CuAs2O6 (space group P-1), on the lattice of CuV2O6 by DFT (r2SCAN) -> largest local magnetic moment (spin contribution) 0.688 μB
C4H12Cl2CuN20 (space group P4nc) by HSE06+D3(BJ) -> largest local magnetic moment (spin contribution) 0.760 μB
Pr₂Zr₂O₅S₂ (space group I4/mmm) by MS-PBEl -> largest local magnetic moment (spin contribution) 1.901 μB
MnC₁₈N₅H₁₆O₄ (space group P1̄), uniaxially strained by +4.5% along [001] by rev-vdW-DF2 -> largest local magnetic moment (spin contribution) 3.490 μB
VSe (vanadium(II) selenide) (space group Cmcm) by mBEEF -> largest local magnetic moment (spin contribution) 2.541 μB
Sr2ErPt4Si3 (space group P-4m2), -2% biaxial strain in the (001) plane by DFT (PBEsol) -> largest local magnetic moment (spin contribution) 2.567 μB, average in-plane normal stress (+ tensile, − compressive) -2.331 GPa
MnTiF₆ (manganese fluorotitanate) (space group P1̄) by BLYP -> largest local magnetic moment (spin contribution) 4.519 μB
NaTbSe₂ (space group R3̄m), -1.5% biaxial strain parallel to (112̄0) by EV93 -> largest local magnetic moment (spin contribution) 5.757 μB
ReTe₂Cl₁₂ (space group P1̄), uniaxially strained by -1.2% along [001] by r²SCAN+rVV10 -> largest local magnetic moment (spin contribution) 2.394 μB, energy difference ΔE with respect to the unstrained lattice 0.435 meV atom⁻¹, tension-positive uniaxial stress -0.315 GPa
MgNiGaO₄ (space group Imma), +1% biaxial strain parallel to (100) by hybrid DFT (HSE06) -> largest local magnetic moment (spin contribution) 0.889 μB
FeS₆F₂ (space group P1̄), ferromagnetic (001) planes stacked antiferromagnetically by MS0 -> largest local magnetic moment (spin contribution) 3.615 μB
Ba₅Mn₅O₁₃ (space group P4/m), constrained to the Sr₅Mn₅O₁₃ lattice by hybrid DFT (HSE06) -> largest local magnetic moment (spin contribution) 3.343 μB
ZrMn₂Zn₃ (space group P4/mmm) by hybrid DFT (HSE06) (remark: not the ground state) -> largest local magnetic moment (spin contribution) 4.010 μB
Ca₃RuO₆ (space group C2/m), constrained to the Ba₃RuO₆ lattice by hybrid DFT (HSE06) -> largest local magnetic moment (spin contribution) 1.632 μB
PuF₃ (plutonium(III) fluoride) (space group P6₃/mmc), uniaxially strained by +2.4% along [112̄0] by PBEsol+U -> largest local magnetic moment (spin contribution) 4.408 μB
InMnGaH6 (space group P312) by hybrid DFT (HSE06) -> largest local magnetic moment (spin contribution) 1.291 μB